First-principles data

Formula; Symmetry; Case; Functional; Result
Cu5S4Te; R3m; -; rVV10; computed band gap 0.00 eV
CdMgS₄Zn₂; Amm2; -; vdW-DF2; energy of formation -1.10 eV/atom
AsBGaN; P6̄m2; +0.5% equibiaxial strain in (0001); HSE06+D3(BJ); computed band gap 0.43 eV
C16 FeZr₂; -; -; WC; density of states within about 0.4 eV of the Fermi level 1.090 states/eV per atom